First-principles data

Crystal  Case  Theory  B–O(leaving group) distance [Å]  Magnitude of the imaginary wavenumber [cm-1]  Forming B–F bond distance [Å]  Entering group–reaction centre–leaving group angle [°]
first transition state in the aqueous cleavage of the B-O bond of B(OH)2-OSi(OH)3 (a cluster model of borosilicate glass) by HF2⁻  2 further explicit waters, etchant at 1 mol/L, associative path; at this point: B-F forms  B3LYP-D4/C-PCM  1.416  266  1.919  99